Computed values

gas-phase reaction TiBr4 + HCOOH → Ti(HCOO)Br3 + HBr; r2SCAN-D4//ωB97X-D3(BJ) (remark: the same calculation in ωB97M-V missed its lab check on transition metals' reaction enthalpies); ΔHr(T = 298 K): 20.6 kJ mol⁻¹
the gas-phase reaction Si2H6 + HF → SiH3F + SiH4; PBE0-D3(BJ) (remark: not checked against measurements); 298 K reaction enthalpy: -104.7 kJ mol⁻¹; entropy of reaction, ΔS_rxn (T = 298 K, P = 1 bar): -4 J/(mol K)
metathesis reaction IrF6 + Al(CH3)2Cl → IrClF5 + Al(CH3)2F in the gas phase; PW6B95-D3(BJ)//ωB97X-D3(BJ) (remark: not checked against measurements; strong spin-orbit coupling is left out); ΔHr(T = 298 K): -63.5 kJ mol⁻¹
gas-phase reaction GeH3(tBu) → GeH2 + isobutane; ωB97M-V//PBE0-D3(BJ) (remark: not checked against measurements); 298 K reaction enthalpy: 124.2 kJ mol⁻¹; free energy change ΔG for the reaction at 298 K, 1 bar: 77 kJ mol⁻¹; free energy change ΔG for the reaction at 500 K, 1 bar: 45 kJ mol⁻¹; free energy change ΔG for the reaction at 700 K, 1 bar: 14 kJ mol⁻¹
gas-phase reaction HfCpCl3 + Si(O)(OSiH3)2 → Hf(OSi(OSiH3)2(cyclo[CHCHCHCHCH]))Cl3, second reactant: a molecular model of a silanone, which is an Si=O; surface modeled: silica; PBE0-D3(BJ)//ωB97X-D3(BJ) (remark: not checked against measurements; the new group bends back onto the metal, which a surface may not allow); ΔHr(T = 298 K): -228.3 kJ mol⁻¹
gas-phase reaction P(NEtMe)3 → PH(NEtMe)2 + MeN=CHMe; ωB97M-V//PBE0-D3(BJ) (remark: not checked against measurements); 298 K reaction enthalpy: 95.2 kJ mol⁻¹; free energy change ΔG for the reaction at 298 K, 1 bar: 39 kJ mol⁻¹; free energy change ΔG for the reaction at 500 K, 1 bar: -2 kJ mol⁻¹; free energy change ΔG for the reaction at 700 K, 1 bar: -42 kJ mol⁻¹
gas-phase reaction SiBr(CH3)3 → Si(CH3)3 + Br; RPBE//PBE0-D3(BJ) (remark: not checked against measurements); ΔHr(T = 298 K): 375.6 kJ mol⁻¹
gas-phase reaction POCl3 + NH3 → POCl2(NH2) + HCl; CCSD(T)//PBE0-D3(BJ) (remark: not checked against measurements); 298 K reaction enthalpy: -26.7 kJ mol⁻¹
gas-phase reaction MoO2Br2 + C6H5OH → MoO2(OC6H5)Br + HBr, second reactant: a molecular model of a phenolic hydroxyl; surface modeled: an oxidised carbon mask, or a resist; PBE0-D3(BJ)//ωB97X-D3(BJ) (remark: not checked against measurements); ΔHr(T = 298 K): 19.7 kJ mol⁻¹
metathesis reaction WCl6 + Al(CH3)3 → W(CH3)Cl5 + Al(CH3)2Cl in the gas phase; PW6B95-D3(BJ)//ωB97X-D3(BJ) (remark: not checked against measurements); ΔHr(T = 298 K): -53.5 kJ mol⁻¹
gas-phase reaction Ge(NEt2)2 → Ge(NHEt)(NEt2) + C2H4; r2SCAN-D4//PBE0-D3(BJ) (remark: not checked against measurements); 298 K reaction enthalpy: 61.0 kJ mol⁻¹
gas-phase reaction PH2(OiPr) → PH3 + Me2CO; r2SCAN-D4//PBE0-D3(BJ) (remark: not checked against measurements); 298 K reaction enthalpy: 37.9 kJ mol⁻¹
gas-phase ligand exchange Rh(C2H4)2Cp + Al(CH3)3 → Rh(C2H4)2(CH3) + Al(CH3)2Cp; r2SCAN-D4//ωB97X-D3(BJ) (remark: not checked against measurements); ΔHr(T = 298 K): 118.1 kJ mol⁻¹
gas-phase reaction RuCpEt(CO)2 + NH3 → RuEt(NH2)(CO)2 + CpH; ωB97M-V//PBE0-D3(BJ) (remark: not checked against measurements); 298 K reaction enthalpy: 215.5 kJ mol⁻¹; free energy change ΔG for the reaction at 298 K, 1 bar: 205 kJ mol⁻¹; free energy change ΔG for the reaction at 500 K, 1 bar: 198 kJ mol⁻¹; free energy change ΔG for the reaction at 700 K, 1 bar: 190 kJ mol⁻¹
gas-phase reaction Co(iPr-amd)2 + HF → CoF(iPr-amd) + HiPr-amd, iPr-amd: N,N'-diisopropylacetamidinato; PBE0-D3(BJ) (remark: not checked against measurements); 298 K reaction enthalpy: 27.9 kJ mol⁻¹; entropy of reaction, ΔS_rxn (T = 298 K, P = 1 bar): 66 J/(mol K)
the gas-phase abstraction InF3 + H → InF2 + HF; PW6B95-D3(BJ)//ωB97X-D3(BJ); ΔHr(T = 298 K): -145.7 kJ mol⁻¹
the gas-phase reaction Hf(iPr)4 → HfH(iPr)3 + propene; ωB97M-V//PBE0-D3(BJ) (remark: not checked against measurements); 298 K reaction enthalpy: 108.2 kJ mol⁻¹; free energy change ΔG for the reaction at 298 K, 1 bar: 57 kJ mol⁻¹; free energy change ΔG for the reaction at 500 K, 1 bar: 19 kJ mol⁻¹; free energy change ΔG for the reaction at 700 K, 1 bar: -18 kJ mol⁻¹
metathesis reaction Co(CH2CHCH2)(CO)3 + AlH3 → CoH(CO)3 + AlH2(CH2CHCH2) in the gas phase; PW6B95-D3(BJ)//ωB97X-D3(BJ) (remark: not checked against measurements); ΔHr(T = 298 K): 32.9 kJ mol⁻¹
the gas-phase reaction Al(CH3)BrCl → Al(CH3)Br + Cl; optB88-vdW//PBE0-D3(BJ) (remark: not checked against measurements); ΔHr(T = 298 K): 471.3 kJ mol⁻¹
the gas-phase reaction SiMe2(OMe)2 → SiHMe2(OMe) + HCHO; ωB97M(2)//PBE0-D3(BJ) (remark: not checked against measurements); 298 K reaction enthalpy: 202.4 kJ mol⁻¹
gas-phase reaction Nb(OEt)5 + H2 → NbH(OEt)4 + EtOH; ωB97M(2)//PBE0-D3(BJ) (remark: not checked against measurements); 298 K reaction enthalpy: 117.8 kJ mol⁻¹
addition WO2Cl2(g) + HI(g) → WO(OH)Cl2I(g); ωB97M-V//ωB97X-D3(BJ) (remark: not checked against measurements); ΔHr(T = 298 K): -26.8 kJ mol⁻¹; Gibbs free energy of the products relative to the reactants at 100 °C and 1 bar: 23.7 kJ mol⁻¹; Gibbs free energy of the products relative to the reactants at 200 °C and 1 bar: 37.6 kJ mol⁻¹; Gibbs free energy of the products relative to the reactants at 300 °C and 1 bar: 51.3 kJ mol⁻¹; Gibbs free energy of the products relative to the reactants at 400 °C and 1 bar: 64.9 kJ mol⁻¹
gas-phase reaction MoO2F → MoO2 + F; optB88-vdW//PBE0-D3(BJ); ΔHr(T = 298 K): 595.6 kJ mol⁻¹
gas-phase reaction TiMe4 + HF → TiMe3F + CH4; PBE0-D3(BJ) (remark: not checked against measurements); 298 K reaction enthalpy: -225.6 kJ mol⁻¹; entropy of reaction, ΔS_rxn (T = 298 K, P = 1 bar): -2 J/(mol K)